Within r²SCAN, Hf₂ZrTiO₈ [C2/m] (remark: doubtful) is found to have an electron effective mass of 1.19 m_e.